Simulation summary

Task: estimate the r2SCAN+U result for Cs4Cu6O5 (P31m).
Answer: computed energy band gap 2.14 eV

Task: estimate the r²SCAN result for Re<sub>3</sub>CoOs (No. 38).
Answer: mean atomic volume 13.7 Å³/atom

Q: What does r²SCAN give for Ni<sub>3</sub>Ga<sub>3</sub>Al (No. 160)?
A: The spin polarization of the current (negative for minority spin) is 0.00 %, the smallest principal plasma frequency is 5.34 eV, the largest plasma energy ħω_p along any direction is 6.24 eV, the resistivity–mean free path product is 9.8 10⁻¹⁶ Ω m², the resistivity times electron mean free path along the axis where the product is smallest is 9.3 10⁻¹⁶ Ω m² and the resistivity scaling figure of merit ρ<sub>0</sub> × λ (worst axis) is 10.8 10⁻¹⁶ Ω m².

Task: estimate the r2SCAN+rVV10 result for a (2 0 1) slab of Ca<sub>2</sub>MgTe<sub>3</sub> (No. 10).
Answer: ionisation energy 4.95 eV